Computed values

Formula; Case; Theory; Remark; Result
an isolated pair of neutral Kr and Mo atoms; lowest electronic state found, head-on collision, by centre-of-mass energy; scalar-relativistic CCSD(T); "not checked against measurements; less sure, as one determinant describes the pair poorly"; r_min at 3 eV 2.112 angstrom
single gas-phase pair of neutral F and Xe atoms; lowest electronic state found, head-on collision, by centre-of-mass energy; scalar-relativistic LDA; not checked against measurements; "r_min at 1000 eV 0.4903 angstrom; r_min at 3000 eV 0.3232 angstrom"
single gas-phase pair of neutral Kr and Sr atoms; lowest electronic state found, head-on collision, by centre-of-mass energy; scalar-relativistic CCSD(T); not checked against measurements; r_min at 3000 eV 0.447 angstrom
single gas-phase pair of neutral Be and Lu atoms; lowest electronic state found, head-on collision, by centre-of-mass energy; scalar-relativistic MP2; "not checked against measurements; less sure, as one determinant describes the pair poorly"; "r_min at 3 eV 1.737 angstrom; r_min at 10 eV 1.354 angstrom"
single gas-phase pair of neutral Ne and Hf atoms; lowest electronic state found, head-on collision, by centre-of-mass energy; scalar-relativistic MP2; not checked against measurements; "r_min at 1000 eV 0.506 angstrom; r_min at 3000 eV 0.3473 angstrom"
an isolated pair of neutral Ni and Bi atoms; lowest electronic state found, head-on collision, by centre-of-mass energy; scalar-relativistic PBE0; not checked against measurements; "r_min at 1000 eV 0.671 angstrom; r_min at 3000 eV 0.4929 angstrom"
single gas-phase pair of neutral As and Rb atoms; lowest electronic state found, head-on collision, by centre-of-mass energy; scalar-relativistic LDA; not checked against measurements; "r_min at 1 eV 2.135 angstrom; r_min at 3 eV 1.929 angstrom; r_min at 10 eV 1.663 angstrom; r_min at 30 eV 1.399 angstrom; r_min at 100 eV 1.103 angstrom; r_min at 300 eV 0.841 angstrom"
an isolated pair of neutral Al and Os atoms; lowest electronic state found, head-on collision, by centre-of-mass energy; scalar-relativistic LDA; not checked against measurements; "r_min at 300 eV 0.785 angstrom; r_min at 1000 eV 0.556 angstrom; r_min at 3000 eV 0.3877 angstrom"